{"formula": "Ti2AgAl5", "sg": "P2", "case": "substitutional tungsten impurity at the titanium site (site 2 of 2), 12.5% W doping", "xc": "PBEsol", "unit-cell edge length a [Å]": 4.880, "lattice parameter b [Å]": 5.578, "unit-cell parameter c [Å]": 4.960, "mean distance between the dopant and its 12 nearest neighbours [Å]": 2.798, "relative change in mean atomic volume [%]": -0.548}
{"formula": "Re2MoO9", "sg": "Cmmm", "xc": "PBEsol", "unit-cell edge length a [Å]": 7.345, "lattice parameter b [Å]": 12.78, "unit-cell parameter c [Å]": 3.771}
{"formula": "In6P4SbAs", "sg": "P2", "case": "substitutional cadmium impurity at the indium site (next to 1 As, 2 P and 1 Sb), 1/12 substitution", "xc": "r2SCAN", "unit-cell edge length a [Å]": 5.999, "lattice parameter b [Å]": 6.004, "unit-cell parameter c [Å]": 9.648, "mean distance between the dopant and its 4 nearest neighbours [Å]": 2.641, "relative change in mean atomic volume [%]": -0.315}
{"formula": "RuCoAl2", "sg": "R-3m", "case": "Fe substituting for Co, 1 in 8", "xc": "r2SCAN", "unit-cell edge length a [Å]": 4.127, "unit-cell parameter c [Å]": 20.20, "mean distance between the dopant and its 14 nearest neighbours [Å]": 2.701, "relative change in mean atomic volume [%]": 0.642}
{"formula": "Li3Ag3Cl5Br", "sg": "P3m1", "case": "substitutional gold impurity at the silver site (site 1 of 3), 1/9 substitution", "xc": "PBEsol", "unit-cell edge length a [Å]": 3.706, "unit-cell parameter c [Å]": 18.93, "mean distance between the dopant and its 6 nearest neighbours [Å]": 2.772, "relative change in mean atomic volume [%]": -0.116}
{"formula": "ordered Hf0.5Zr0.5Si", "sg": "P2_1/m", "xc": "PBE", "unit-cell edge length a [Å]": 5.286, "lattice parameter b [Å]": 3.798, "unit-cell parameter c [Å]": 6.961, "D_calc [g/cm³]": 7.745, "mean nearest-neighbour distance [Å]": 2.601, "angle β between the conventional lattice vectors a and c [degrees]": 90.16}
{"formula": "ThGa2", "sg": "I4_1/amd", "case": "+1.6% biaxial strain in the (001) plane", "experiment": "unstrained ThGa2 (α-Si2Th type, I41/amd): a = 4.247, c = 14.701 Å", "xc": "PBEsol", "unit-cell edge length a [Å]": 4.278, "unit-cell parameter c [Å]": 14.44}
{"formula": "ZnSiN2", "sg": "P3m1", "case": "substitutional aluminum impurity at the silicon site, at a (0001) biaxial strain of +1.2% (ordered structure's axes), site fraction 1/9", "xc": "PBE", "unit-cell edge length a [Å]": 3.109, "unit-cell parameter c [Å]": 5.250, "average nearest-neighbor distance at the doped site [Å]": 1.806, "relative change in mean atomic volume [%]": 0.106}
{"formula": "W3Ni", "sg": "Pm-3m", "xc": "PBEsol", "unit-cell edge length a [Å]": 3.860, "D_calc [g/cm³]": 17.62, "mean nearest-neighbour distance [Å]": 2.730, "minimum interatomic distance [Å]": 2.730}
{"formula": "ThPt2", "sg": "Fd-3m", "case": "substitutional lutetium impurity at the thorium site, 1/8 substitution", "xc": "r2SCAN", "unit-cell edge length a [Å]": 7.773, "mean distance between the dopant and its 16 nearest neighbours [Å]": 3.237, "relative change in mean atomic volume [%]": -1.055}
{"formula": "Sb6SSe2Te6", "sg": "Cm", "xc": "r²SCAN+D3(BJ)", "unit-cell edge length a [Å]": 7.242, "lattice parameter b [Å]": 12.55, "unit-cell parameter c [Å]": 10.29}
{"formula": "AgInSe2", "sg": "P4/nmm", "case": "Hg substituting for Ag, 1 in 8", "xc": "PBEsol", "unit-cell edge length a [Å]": 3.935, "unit-cell parameter c [Å]": 11.39, "mean distance between the dopant and its 6 nearest neighbours [Å]": 2.874, "relative change in mean atomic volume [%]": 0.834}